With BEEF-vdW, we obtain for a neutral Ge-on-Sn antisite defect in Sr2SnGe2 in P4/mbm, tetragonal (30-atom simulation cell) (remark: doubtful: the cell's symmetry or starting geometry may have kept it from a lower structure) a density of electronic states g(E) within roughly 0.4 eV on either side of the Fermi level of 0.479 states/eV per atom.
Calculations on a neutral Sc monovacancy in ScTi2Co3 in P4/mmm, tetragonal (supercell size: 24 atoms, reference: pure elements) with DFT-PBEsol yield a formation energy of 2.77 eV.
With DFT-HSE06, we obtain for In2ZrI6 in R-3, rhombohedral (remark: doubtful: the run may have ended in a false, metastable or unconverged electronic or spin state) a calculated smallest direct gap of 2.031 eV.
Calculations on Sb substituting for P in Rb2K2HgP2 in R-3m, rhombohedral (1 out of 8) with DFT-r2SCAN yield a length of lattice vector a of 5.784 Å, a unit-cell edge length c of 28.40 Å, a mean separation between the doped site and its nearest neighbour (NN) of 2.654 Å and a ΔV/V (per-atom volumes) of 2.962 %.
With SevenNet-0+D3(BJ) (machine-learned potential), we obtain for P substituting for S (site 1 of 2) in bowieite (Rh2S3) (1 out of 24) a ΔE_sub of 0.06 eV.
Calculations on MgScTiS4 in Imma with DFT-HSE06 yield a largest local magnetic moment (spin contribution) of 0.873 μB.
With DFT-HSE06, we obtain for Mg3RhPt2In3(10-10) surface in P-62m, hexagonal (film thickness 13.3 Å) a WF of 4.07 eV.
With DFT-HSE06, we obtain for Y3Au2Ge4(110) surface in C2/m, monoclinic (film thickness 8.0 Å) a calculated VBM–CBM gap of 0.00 eV.
With DFT-r2SCAN, we obtain for marcasite-type PtBi2(001) surface (film thickness 10.4 Å) (remark: doubtful) a density of electronic states g(E) within roughly 0.2 eV on either side of the Fermi level of 0.461 states/eV per atom.
Calculations on In4GaP5(100) surface in I-4, tetragonal (film thickness 9.1 Å) with DFT-PBEsol yield a γ_surf of 0.95 J/m².
With DFT-HSE06, we obtain for a neutral Au monovacancy (14-fold site) in CaPd4Au8 in C2/m, monoclinic (supercell size: 26 atoms, reference: pure elements) (remark: doubtful: it includes the strain energy of another functional's geometry) a formation energy of 0.83 eV.
With DFT-PBEsol, we obtain for a neutral Hf monovacancy (next to 2 Ga, 2 Hf and 10 Zn) in Hf2Zn3Ga in Pmm2, orthorhombic (36-atom simulation cell) a density of electronic states g(E) within roughly 0.4 eV on either side of the Fermi level of 0.465 states/eV per atom.
With r2SCAN+rVV10, we obtain for Ba5Co5O14 in P-3m1 a largest local magnetic moment (spin contribution) of 2.896 μB.
Calculations on TiNiSi-type YPdAl(001) surface (film thickness 3.8 Å) with DFT-r2SCAN yield a WF of 2.82 eV.
With mBEEF, we obtain for LiLaGe2(001) surface in Pnma, orthorhombic (film thickness 21.5 Å) a density of electronic states g(E) within roughly 0.2 eV on either side of the Fermi level of 0.223 states/eV per atom.
With DFT-PBEsol, we obtain for a neutral Sb-on-In antisite defect (site 1 of 2) in Pd12In3Sb in P4/mmm, tetragonal (32-atom simulation cell) a density of electronic states g(E) within roughly 0.4 eV on either side of the Fermi level of 0.565 states/eV per atom.
Calculations on the (100) surface of TaNbSn in I4mm (7.0 Å film) with DFT (LDA) yield a WF of 4.22 eV.
With DFT-r2SCAN, we obtain for CoRu8 in C2/m, monoclinic a length of lattice vector a of 8.803 Å, a lattice parameter b of 7.963 Å, a unit-cell edge length c of 3.757 Å, a ρ_calc of 12.09 g/cm^3, an average nearest-neighbor distance of 2.633 Å and an average nearest-neighbor distance around Co (CN = 12) of 2.641 Å.
Calculations on Ru4FeAl5 in P4/mmm, tetragonal with DFT-PBEsol yield a calculated VBM–CBM gap of 0.00 eV.
With DFT-r2SCAN, we obtain for Fe3Pt2Ni(100) surface in C2/m, monoclinic (film thickness 12.8 Å) a γ_surf of 1.53 J/m².
Calculations on Zn substituting for Cd in Cs2CdNiF6 in Fm-3m, cubic (1 out of 4) with HLE16 (remark: not the ground state) yield a total spin moment ms of the cell of 8.002 μB and a largest local magnetic moment (spin contribution) of 1.651 μB.
Calculations on a sheet of Nb2IrS6 in C2/m, monoclinic (1L) with rev-vdW-DF2 (remark: doubtful) yield a WF of 5.13 eV.
Calculations on MgCdZnSe3(010) surface in Imm2, orthorhombic (film thickness 8.3 Å) with PBEsol+D3(BJ) yield an E_vac − E_CBM of 4.05 eV.
With DFT-r2SCAN, we obtain for Br substituting for S in UPS in P4/nmm, tetragonal (25% Br-doped) (remark: doubtful: the cell isn't fully relaxed) a density of electronic states g(E) within roughly 0.4 eV on either side of the Fermi level of 0.731 states/eV per atom, a spin polarization near EF of 78.03 %, a total spin moment ms of the cell of 10.74 μB and a largest local magnetic moment (spin contribution) of 2.609 μB.
Calculations on a neutral S monovacancy (4-fold site) in MgTa2S4 in Imm2, orthorhombic (supercell size: 35 atoms, reference: pure elements) with DFT-r2SCAN yield a formation energy of 3.79 eV.
With DFT-r2SCAN, we obtain for Br substituting for Se (site 2 of 3) in Rb2Sb2SSe3 in P1, triclinic (1 out of 12) a total spin moment ms of the cell of 1 μB and a largest local magnetic moment (spin contribution) of 0.302 μB.
Calculations on Pb substituting for Sb in SrZn3Sb3 in R-3 (1 in 12) with DFT-PBEsol yield a ΔE_sub of 0.82 eV.
With DFT-r2SCAN, we obtain for the (101) surface of CaLaCo4Ge4 in P4/mmm (7.4 Å film) a WF of 4.34 eV.
With BEEF-vdW, we obtain for ScIrGa2(001) surface in P21/m, monoclinic (film thickness 14.4 Å) (remark: doubtful: it includes the strain energy of another functional's geometry) a γ_surf of 1.21 J/m².
With DFT-r2SCAN, we obtain for a neutral Al-on-Fe antisite defect (site 2 of 2) in Fe6AlGe in P-6m2, hexagonal (supercell size: 24 atoms, reference: pure elements) a formation energy of -0.04 eV.
With DFT (LDA), we obtain for a sheet of ZrSnS2Se2 in C2/m, monoclinic (1L) a density of electronic states g(E) within roughly 0.2 eV on either side of the Fermi level of 0.196 states/eV per atom.
Calculations on MgCdSSe(100) surface in Pmn21, orthorhombic (film thickness 4.2 Å) with r2SCAN+rVV10 (remark: doubtful: it includes the strain energy of another functional's geometry) yield a γ_surf of 0.49 J/m².